DFT results

Task: estimate the r2SCAN+rVV10 result for BaSrCd2Cr4O16 (P-4m2) (remark: doubtful: the cell and its end members may not have kept one structure).
Answer: mixing enthalpy with respect to I-4m2 SrCdCr2O8 and I-4m2 BaCdCr2O8 3.790 meV per atom